Experiment gives CdS (P63mc) an electron affinity of 4.5 eV (n-type). When the (10-10) surface of wurtzite CdS (space group P63mc) (7.1 Å film) is calculated with HSE06@PBE, the conduction band minimum below the vacuum level is 4.12 eV.

We ran GGA-PBE on a (11-20) surface slab of CdTe2Zn (about 9 Å thick ({110} on the underlying cubic axes), with S for the outermost Te) and found that its conduction band minimum below the vacuum level is 3.99 eV.

We ran GGA-PBEsol on the Cd3MgO4 (010) surface (space group Amm2) (8.6 Å film) and found that its conduction band minimum below the vacuum level is 4.62 eV.

We ran HSE06 on the CdO2Zn (11-20) surface (space group R3m) (6.9 Å film) and found that its conduction band minimum below the vacuum level is 4.53 eV.

When a two-dimensional structure of Al4SSeTe2 is calculated with r²SCAN (remark: doubtful), the conduction band minimum below the vacuum level is 3.68 eV.

We ran LAK on the As2Be2Mg (11-20) surface (space group P-3m1) (11.3 Å film) and found that its conduction band minimum below the vacuum level is 3.54 eV.

When the AlN4Sc2Y (010) surface (space group Cm) (7.9 Å film) is calculated with GGA-PBEsol, the conduction band minimum below the vacuum level is 2.86 eV.

When the PdSi2Ti (010) surface (space group Pmc21) (4.8 Å film) is calculated with optB88-vdW, the conduction band minimum below the vacuum level is 4.62 eV.

Measurements on PbS (Fm-3m) find an electron affinity of 4.6 eV (300 K). We ran WC on the rock-salt PbS (001) surface (14.9 Å film) and found that its conduction band minimum below the vacuum level is 3.49 eV.

When the (11-20) surface of PbSnSSe (space group R3m) (6.4 Å film) is calculated with GGA-PBE, the conduction band minimum below the vacuum level is 3.91 eV.

We ran LAK on the (110) surface of Mg2SO (space group P4/mmm) (19.4 Å film) and found that its conduction band minimum below the vacuum level is 1.99 eV.

When the S3TeZn4 (11-20) surface (space group P3m1) (3.9 Å film) is calculated with r²SCAN, the conduction band minimum below the vacuum level is 2.76 eV.

When the C2Li4N3P (110) surface (space group Amm2) (4.0 Å film) is calculated with HSE06@PBE, the conduction band minimum below the vacuum level is 1.41 eV.

We ran rSCAN on the AsIn2N (100) surface (space group Pmn21) (7.8 Å film) and found that its conduction band minimum below the vacuum level is 4.39 eV.

When the AuInTe2 (11-20) surface (space group P3m1) (9.3 Å film) is calculated with LDA, the conduction band minimum below the vacuum level is 4.29 eV.

We ran PBE0@PBE on the GeSi (100) surface (space group I-4m2) (3.9 Å film, hydrogen-capped) and found that its conduction band minimum below the vacuum level is 2.27 eV.

When a two-dimensional structure of MoS3Se3W2 (space group Cm) (2 layers) is calculated with GGA-PBEsol (remark: doubtful), the conduction band minimum below the vacuum level is 4.11 eV.

We ran r²SCAN on a two-dimensional structure of GaInSeTe (space group P3m1) (2 layers) and found that its conduction band minimum below the vacuum level is 3.73 eV.

When the (100) surface of SiGeO4 (space group P21) (8.8 Å film) is calculated with GGA-PBEsol, the conduction band minimum below the vacuum level is 5.88 eV.

We ran r²SCAN on a two-dimensional structure of HSi3 and found that its conduction band minimum below the vacuum level is 3.63 eV.

We ran GGA-PBE on the (100) surface of NaBiS2 (space group Fdd2) (9.9 Å film) and found that its conduction band minimum below the vacuum level is 3.76 eV.

We ran PW91 on the beta-HgS (110) surface (space group F-43m) (8.3 Å film) and found that its conduction band minimum below the vacuum level is 4.63 eV.

We ran LDA on a two-dimensional structure of GaInSe2 (space group R3m) (1 layer) (remark: doubtful) and found that its conduction band minimum below the vacuum level is 4.82 eV.

We ran GGA-PBE on a (100) surface slab of PdPtS2 (about 9 Å thick ({101} on the underlying tetragonal axes), with O for the outermost S) and found that its conduction band minimum below the vacuum level is 5.27 eV.